First-principles data

[HSE06+D3(BJ)] As2SSe2 [R-3m]: theoretical smallest direct gap = 0.680 eV
[AM05] Ba4Sn2Sb5 [P2/m], on the lattice of Ba4Sn2Bi5: density of states within about 0.4 eV of the Fermi level = 0.469 states/eV per atom
[DFT-PBEsol] Ir6CdAl5 [Cmmm, No. 65]: volume = 13.9 Å³ per atom
[OFR2] antiperovskite Ca3SnO (remark: doubtful: the gap is so narrow that the bands may be crossed or inverted): theoretical smallest direct gap = 0.100 eV